Ba4SrTe5 (R-3m), +1.2% uniaxial strain along [0001]; rev-vdW-DF2; strain energy E_s: 0.675 meV/atom; tension-positive uniaxial stress: 0.433 GPa
Cu2HgGeSe2Te2 (Fmm2), +1.6% biaxial strain in the (010) plane, other dimensions held; hybrid DFT (HSE06); strain energy E_s: 4.871 meV/atom; average in-plane stress (σ_xx + σ_yy)/2 (tensile > 0): 1.797 GPa
chalcopyrite CdGeP2, -1.5% uniaxial strain along [001]; DFT-PBEsol; strain energy E_s: 0.893 meV/atom; tension-positive uniaxial stress: -0.846 GPa
Ba2HFI2 (P-4m2), +1.6% uniaxial strain along [110]; DFT (LDA); strain energy E_s: 1.131 meV/atom; tension-positive uniaxial stress: 0.922 GPa